crystal	system	functional	remark	result
AlH(CH3)F on the Al-terminated (100) surface of RuAl	-	rev-vdW-DF2	-	zero-point energy change on adsorption 0.06 eV; net Bader charge on the adsorbate -0.42 e; work function change on adsorption (one adsorbate per 1.07 nm²) 0.33 eV; highest harmonic wavenumber of the adsorbate 2999 cm-1
Al(CH3)3 on Rh(111)	-	rev-vdW-DF2	-	zero-point energy change on adsorption 0.03 eV; net Bader charge on the adsorbate 0.80 e; work function change on adsorption (one adsorbate per 1.01 nm²) -0.68 eV; highest harmonic wavenumber of the adsorbate 3014 cm-1
Al(acac)(CH3)2* on Ru(0001)	acac: acetylacetonate	rev-vdW-DF2	a pose with a barely broken bond is lower; some starts fell apart, so it may be short-lived	zero-point energy change on adsorption -0.05 eV; net Bader charge on the adsorbate -0.71 e; work function change on adsorption (one adsorbate per 1.59 nm²) -0.61 eV; highest harmonic wavenumber of the adsorbate 3033 cm-1
adsorbed SiClI3 on the Si termination of C49-TiSi2(021) (indexed with a < c < b)	-	rev-vdW-DF2	some starts fell apart, so it may be short-lived	zero-point energy change on adsorption 0.01 eV; net Bader charge on the adsorbate -0.02 e; work function change on adsorption (one adsorbate per 1.36 nm²) -0.06 eV; highest harmonic wavenumber of the adsorbate 534 cm-1
H2 on the Mo/Si-terminated (110) surface of tetragonal MoSi2	-	rev-vdW-DF2	-	zero-point energy change on adsorption 0.11 eV; net Bader charge on the adsorbate -0.10 e; work function change on adsorption (one adsorbate per 1.25 nm²) -0.11 eV; highest harmonic wavenumber of the adsorbate 2865 cm-1
HCHO adsorbed on Si-terminated NiSi2(111)	-	rev-vdW-DF2	-	zero-point energy change on adsorption 0.09 eV; net Bader charge on the adsorbate -1.34 e; work function change on adsorption (one adsorbate per 1.15 nm²) -0.03 eV; highest harmonic wavenumber of the adsorbate 2976 cm-1
CoF2 adsorbed on the Co/Si termination of CoSi(100)	-	rev-vdW-DF2	some starts fell apart, so it may be short-lived	zero-point energy change on adsorption 0.03 eV; net Bader charge on the adsorbate -1.00 e; work function change on adsorption (one adsorbate per 1.17 nm²) 0.51 eV; highest harmonic wavenumber of the adsorbate 441 cm-1
MoO2Br on Mo(111)	-	rev-vdW-DF2	-	zero-point energy change on adsorption 0.03 eV; net Bader charge on the adsorbate -1.82 e; work function change on adsorption (one adsorbate per 1.2 nm²) 0.32 eV; highest harmonic wavenumber of the adsorbate 544 cm-1
SiCl(CH3)3 on Ni(111)	-	rev-vdW-DF2	-	zero-point energy change on adsorption 0 eV; net Bader charge on the adsorbate 0.01 e; work function change on adsorption (one adsorbate per 0.85 nm²) -1.34 eV; highest harmonic wavenumber of the adsorbate 3031 cm-1
MoOBr3/β-Mo2N(001) (mixed Mo/N termination)	-	rev-vdW-DF2	-	zero-point energy change on adsorption 0.03 eV; net Bader charge on the adsorbate -1.27 e; work function change on adsorption (one adsorbate per 1.08 nm²) 0.34 eV; highest harmonic wavenumber of the adsorbate 686 cm-1
HCHO on the Si-terminated (110) surface of Mo3Si	-	rev-vdW-DF2	-	zero-point energy change on adsorption 0.08 eV; net Bader charge on the adsorbate -1.02 e; work function change on adsorption (one adsorbate per 1.35 nm²) 0.02 eV; highest harmonic wavenumber of the adsorbate 2932 cm-1
Ir(C2H4)2(acac) adsorbed on the Ir(111) surface	acac: acetylacetonate	rev-vdW-DF2	-	zero-point energy change on adsorption -0.02 eV; net Bader charge on the adsorbate -0.01 e; work function change on adsorption (one adsorbate per 1.61 nm²) -1.16 eV; highest harmonic wavenumber of the adsorbate 3115 cm-1
Al(CH3)BrCl on the Al-terminated (110) surface of Al3Ta	-	rev-vdW-DF2	-	zero-point energy change on adsorption 0 eV; net Bader charge on the adsorbate -0.88 e; work function change on adsorption (one adsorbate per 1.4 nm²) 0.34 eV; highest harmonic wavenumber of the adsorbate 3001 cm-1
CH3F on the silicon-terminated PtSi(011) surface, Miller index referred to axes b < a < c	-	rev-vdW-DF2	-	zero-point energy change on adsorption 0.02 eV; net Bader charge on the adsorbate -0.04 e; work function change on adsorption (one adsorbate per 1.58 nm²) -0.08 eV; highest harmonic wavenumber of the adsorbate 3030 cm-1
CH3Br adsorbed on N-terminated ε-TaN(10-11)	-	rev-vdW-DF2	-	zero-point energy change on adsorption 0 eV; net Bader charge on the adsorbate -0.16 e; work function change on adsorption (one adsorbate per 1.12 nm²) -0.51 eV; highest harmonic wavenumber of the adsorbate 3123 cm-1
O2 adsorbed on the N/Ti termination of TiN(100)	-	rev-vdW-DF2	-	zero-point energy change on adsorption 0.06 eV; net Bader charge on the adsorbate -1.05 e; work function change on adsorption (one adsorbate per 1.07 nm²) 0.83 eV; highest harmonic wavenumber of the adsorbate 845 cm-1